Simulation summary

DFT (LDA) gives AgIr2Cd2Mg in I4mm (remark: doubtful: it includes the strain energy of another functional's geometry) an E_mix (ref. Mg3Ir2Ag and Cd3Ir2Ag, both P4/mmm) of -6.699 meV/atom.